First-principles data

Crystal; Symmetry; Theory; Result
K2Ga2Sb2O7; P-3m1, no. 164; HSE06; calculated band gap 4.42 eV
Ag2NiAlF7; Imma, no. 74; r²SCAN+U; compression modulus 88 GPa
BaNiRh2; R-3m; r2SCAN; volume 22.4 Å³ per atom
Ta2WIr; P4/mmm; r2SCAN; "nearest-neighbour bond length d(Ta–Ir) 2.77 Å; nearest-neighbour bond length d(Ta–W) 2.77 Å"
Zr5PdSb3; P6_3/mcm, no. 193; r2SCAN; "imaginary part of the interband dielectric function at 0.5 eV 70; imaginary part of the interband dielectric function at 0.75 eV 47; imaginary part of the interband dielectric function at 1 eV 33; imaginary part of the interband dielectric function at 1.25 eV 27; imaginary part of the interband dielectric function at 1.5 eV 19; imaginary part of the interband dielectric function at 2 eV 19"
La3Fe8B6; Fmmm; r2SCAN; "nearest-neighbour bond length d(Fe–B) 2.04 Å; nearest-neighbour bond length d(La–B) 2.88 Å; nearest-neighbour bond length d(La–Fe) 2.96 Å"
Fr2LiMnO4; Cmc2_1, no. 36; r²SCAN+U; magnitude of ms(Mn) with SOC 1.55 Bohr magnetons
CaFe4B4; P42/n; r2SCAN; "occupation n_3d per Fe atom 6.8; DOS-weighted average of E − EF over occupied Fe 3d states -2.56 eV; occupation n_2p per B atom 2.8; DOS-weighted average of E − EF over occupied B 2p states -3.91 eV"